First-principles data

1. monoclinic hafnia (No. 14), S substitutional on O adjacent to Cu in an interstitial position ($\mathrm{S_{O}}$–$\mathrm{Cu_{i}}$), charge +2, spin 1/2, on the O site with 3 Hf at a mean 2.08 Å, about C1 symmetry, nucleus: Cu with 3 O at 1.91 to 1.95 Å, 1 S at 2.25 Å and 2 Hf at 2.60 to 2.61 Å, part of the defect and with the most spin: PBEsol on HSE06 geometries (remark: transition-metal guests' couplings missed their lab check; much of the isotropic part may be the PAW potential's error; the orbital term is left out, and may be large) isotropic ⁶³Cu hyperfine coupling a -212 MHz